Simulation summary

formula, symmetry, method, Im(ñ) of the film at 248 nm, film RI at 248 nm
SrAsBr, P4/nmm, "r2SCAN+rVV10, with independent particles", 0.83, 2.10
cubic GeTe, Fm-3m, "r2SCAN+rVV10 with the gap of HSE06, with independent particles", 2.48, 0.33